DFT results

Formula  Space group  Case  Method  Result
Na₂H₃CO₄F  P2₁/m  +2% biaxial strain in the (010) plane, other dimensions held  r²SCAN  average nearest-neighbor distance ⟨dNN⟩ 1.366 Å; shortest Na–neighbor distance in the first coordination shell 2.348 Å; longest Na bond length in the first coordination shell 2.537 Å
Al1 Ga1 In1 Sb3  P3m1  -  DFT-LDA  enthalpy of formation -0.13 eV per atom